{"compound": "clean W(110)", "system": "reacted acetic acid (split into C2H4O (on W) and O (on W)), θ = 0.88 nm⁻²", "method": "r²SCAN on r²SCAN+rVV10 geometries", "remark": "other products may be lower", "work function after adsorption [eV]": 4.28}
{"compound": "initially bare rutile SnO2(110), after replacing 7.0 O per nm² by 2 Cl each", "system": "removal of one surface atom as SnCl4(g), 1.29 nm² cell", "method": "rev-vdW-DF2//r²SCAN+rVV10", "remark": "not checked against measurements; a rebuilt layer, which a real surface needn't reach; an upper bound; sensitive to the slab's thickness", "E_rem, lowest value among the sites found, any ligands sourced from the surface [eV]": 0.14}
{"compound": "an O vacancy near the interface of amorphous HfO2 on amorphous InGaZnO4", "system": "0.0 Å into the amorphous HfO2 from interface 1, at a site bonded to 2 Hf + 1 In + 1 Zn", "method": "HSE", "remark": "one site in one model; this method missed its lab check", "115In isotropic hyperfine interaction at the main spin-bearing atom, charge state +1 [MHz]": 8709.6}
{"compound": "α-quartz SiO2", "space_group": "P3221", "system": "S on O's site next to Sn on Si's site, charge 0", "method": "r²SCAN", "net atomic charge from Bader analysis for one O atom 3.4 Å from the center of the defect [e]": -1.61, "net atomic charge from Bader analysis for one Si atom 3.5 Å from the center of the defect [e]": 3.22, "net atomic charge from Bader analysis for one O atom 3.6 Å from the center of the defect [e]": -1.62, "⟨q_Bader⟩ over 3 O atoms at 3.7 Å from the defect centre [e]": -1.62, "net atomic charge from Bader analysis for one Si atom 3.7 Å from the center of the defect [e]": 3.23, "net atomic charge from Bader analysis for one O atom 3.8 Å from the center of the defect [e]": -1.62}
{"compound": "Rh", "space_group": "Fm-3m", "system": "P on Rh's site", "method": "r²SCAN", "remark": "the same calculation in PBEsol missed its lab check", "relaxation volume [Å3]": -1.7, "rate of change of formation energy with (111) in-plane biaxial tensile strain [meV/%]": 45, "dE_f/dε (uniaxial stress ∥ [100], tensile ε > 0) [meV/%]": 12}
{"compound": "SiO2 on (001)-oriented Si0.5Ge0.5 strained to match the silicon lattice", "system": "mean line of the regular Si atoms inside the Si0.5Ge0.5 in a stack", "method": "r²SCAN ΔSCF on HSE06 geometries", "remark": "one small model of the interface; the alloy is an ordered stand-in", "binding energy E_b of silicon 2p electrons from the top of the Si0.5Ge0.5 valence band, anchored to one experimental line [eV]": 99.78}
{"compound": "the C54 TiSi2(001) / 11.9 N atoms per nm² / C54 TiSi2(001) junction", "system": "listed from the bottom up, close-packed rows parallel, with a the shortest axis and c the longest", "method": "r²SCAN", "remark": "an idealized interface", "average QTAIM (Bader) charge of the interlayer N atoms [e]": -2.20, "shortest N-Si contact [Å]": 1.71, "shortest N-Ti contact [Å]": 2.09}
{"compound": "H atom transfer from adsorbed TiH(CH3)Cl2 to the Al-terminated Al3Ti(110) surface, leaving Ti(CH3)Cl2*", "method": "optB88-vdW//rev-vdW-DF2", "remark": "the same calculation in rev-vdW-DF2 missed its lab check", "energy barrier for the surface reaction from the adsorbed initial state [eV]": 0.84}